First-principles data

Crystal & Space group & System & Functional & Remark & Result & expt. \\
\hline
Mo$_{4}$S$_{6}$SeTe & No. 6 & +0.75% [010]/[001] shear strain & PBE+D3(BJ) & - & average electron effective mass 0.72 m₀ & - \\
Ge$_{2}$TiSiN$_{4}$ & No. 82 & - & PBE & - & cell volume per atom 14 A^3/atom & - \\
Si4Ge3Sn & Pm & +0.75% biaxial strain in the (100) plane & GFN1-xTB (tight binding) & - & strain energy per atom 1.272 meV atom⁻¹; direction-averaged in-plane stress σ$_{ip}$ (positive for tension) 1.147 GPa & - \\
ordered Ta$_{0.5}$Nb$_{0.5}$N & No. 25 & - & optB88-vdW & - & cell volume per atom 11 A^3/atom & - \\
dinickel germanide (Ni$_{2}$Ge) & No. 194 & - & LDA & - & DOS near E$_{F}$ (about ±0.2 eV) 0.601 states/eV per atom & - \\
NiAgSb$_{2}$ & No. 164 & - & PET-OMat-S (machine-learned potential) & - & ΔH$_{f}$ -0.1 eV per atom & - \\
zinc metasilicate ilmenite & - & - & PBE & doubtful: it includes the strain energy of another functional's geometry & ΔH$_{f}$ -2.1 eV per atom & ZnSiO3 (phase not stated): formation enthalpy -1263 kJ/mol (298 K) \\
NbTaO$_{5}$ & No. 11 & - & PBE0@PBE & - & calculated energy band gap 4.7 eV & - \\